Q: What does DFT (r2SCAN) give for the (130) surface of Ni5Si2 (Cccm)?
A: The adsorption energy of whole H2O in r2SCAN is -0.64 eV.